WC-type niobium mononitride in P-6m2, No. 187, +0.75% biaxial strain in the (0001) plane by SevenNet-0 (machine-learned potential) → energy relative to the unstrained cell 2.211 meV/atom, mean in-plane stress, positive in tension 4.205 GPa
ordered Al0.8Ga0.2N in R3m, No. 160, -0.8% biaxial strain in the (0001) plane by PBEsol → hole mass (harmonic mean over directions) 0.681 m_e, energy relative to the unstrained cell 2.171 meV/atom, mean in-plane stress, positive in tension -3.982 GPa
Ba2YTaS6 in Fm-3m, No. 225, at 4 GPa by PBEsol → shear modulus (Hill average) 39.24 GPa, Young's modulus (Hill average) 102.9 GPa, elastic constant C11 186.3 GPa, elastic constant C12 42.61 GPa, elastic constant C44 25.54 GPa
Ga4PBi2Sb in I-42m, No. 121, at 1 GPa by PBE+D3 → theoretical band gap 0.0 eV
PbCaNb2O6 in P4/mmm, No. 123 by SevenNet-0 (machine-learned potential) → shear modulus (Hill average) 53.39 GPa, Young's modulus (Hill average) 144.6 GPa, elastic constant C11 305.7 GPa, elastic constant C12 96.47 GPa, elastic constant C13 92.67 GPa, elastic constant C33 313.4 GPa
zirconium(IV) chloride in P2/c, No. 13, at 1.5 GPa by GW (G0W0 from PBE) → theoretical smallest direct gap 5.606 eV
ordered GaTe0.5Se0.5 in P-6m2, No. 187, at 4 GPa by PBE+D3(BJ) → change in volume -9.458 %
AlBN2 in R3m, -2% biaxial strain in the (0001) plane by HSE06@PBE → theoretical band gap 4.4 eV
ordered Ge0.625Si0.375 in Cm, No. 8, -4.5% biaxial strain in the (001) plane, other dimensions held by PBE → mean distance to the nearest neighbour 2.352 Å, shortest distance from Ge to its first shell of neighbours 2.352 Å, longest distance from Ge to its first shell of neighbours 2.426 Å
NiAgIn in P6_3/mmc, No. 194, on the lattice of NiCuIn by PBE → mean distance to the nearest neighbour 2.573 Å, mean distance from the Ag site to its 11 nearest neighbours 2.731 Å
ordered Sn0.25Si0.25Ge0.5 in R3m, No. 160, -3% biaxial strain in the (0001) plane by GFN1-xTB (tight binding) → volume 25 Å³ per atom
FeCoB2 in Pmn2_1, No. 31, +2% biaxial strain in the (001) plane by PET-OMat-S (machine-learned potential) → energy relative to the unstrained cell 8.849 meV/atom, mean in-plane stress, positive in tension 8.769 GPa
Cs2CuAlCl6 in P-3m1, No. 164 by PET-OMAD-S (machine-learned potential) → formation energy -1.6 eV per atom
ScInO2Se in P2/m, No. 10 by PBEsol → lattice constant a 4.245 Å, lattice constant b 3.389 Å, lattice constant c 6.152 Å, density 5.392 g/cm³, mean distance to the nearest neighbour 2.169 Å, β of the conventional cell 109.6 °
8H-zinc sulphide, +1% biaxial strain in the (0001) plane by Stillinger-Weber (force field) → energy relative to the unstrained cell 1.154 meV/atom, mean in-plane stress, positive in tension 0.923 GPa
carbon, isolated sheet by PW91 (remark: without LO-TO splitting) → highest zone-center phonon 1588 cm⁻¹
ordered Hf0.25Zr0.75S2 in P1, No. 1, -0.8% uniaxial strain along [100] by PBE → electron effective mass 0.64 electron masses
3R-calcium disilicide in R-3m, No. 166 by r2SCAN → lowest optical phonon at the zone centre (negative if imaginary) 169.7 cm⁻¹
HfTaMo2 in P4/mmm by revPBE → formation energy -0.1 eV per atom
ordered Hf0.5Zr0.5O2 in I-4m2, No. 119 by PBEsol → electron effective mass 0.62 electron masses
CaCO3 in Ama2 by SCAN (remark: doubtful: it includes the strain energy of another functional's geometry) → formation energy -2.5 eV per atom; vs lab value: CaCO3 (trigonal, R-3c): formation enthalpy -1207 kJ/mol
ordered HfSe0.5Te1.5 in P3m1, No. 156 by PBE+D3(BJ) → formation energy -0.8 eV per atom
ScAlN2 in R-3m by PBEsol → static dielectric constant 31
BiSe3 in P4/mmm, No. 123 by PBE+D4 (remark: doubtful) → density of states within about 0.2 eV of the Fermi level 0.629 states/eV per atom, mean Fermi velocity 9.153 10⁵ m/s